Simulation summary

PBEsol predicts that LaTaO4 in Cmc21 has a ΔE relative to Pbca of -12.88 meV per atom.